Computed values

| Crystal | Case | Theory | Remark | Reaction energy (from the separated reactants to the adsorbed products) [eV] | Reaction energy (from the separated reactants to the separated products) [eV] |
|---|---|---|---|---|---|
| amorphous SiO2 with 4.1 OH per nm² | reaction O-H* + AlMe2(OiPr) → O-AlMe2* + iPrOH (AlMe2(OiPr) = isopropoxodimethylaluminium) at a full inhibitor layer of bis(dimethylamino)dimethylsilane (bound by SiMe2(NMe2)2 + H* → SiC4H12N* + C2H7N; 2.1 per nm²), 1.45 nm² cell | HSE06-D3(BJ)//r2SCAN+rVV10 | not checked against measurements; one patch of a glass that a learned potential made; the slab has a lower form | -1.27 | -0.43 |